Computed values

compound	space group	case	functional	remark	result
TiVSn2S8	P2/m	-	r2SCAN+D3(BJ)	-	a-axis length 5.712 Å; cell length b 7.022 Å; c-axis lattice parameter 6.232 Å; ρ 3.937 g cm⁻³; mean nearest-neighbour distance 2.441 Å; β angle of the conventional unit cell 90.73 degrees
GaAl6As7	I-4m2	H_i⁰, 28 atoms/cell	DFT (PBEsol)	doubtful	theoretical largest spacing between adjacent energy levels near the Fermi level 1.094 eV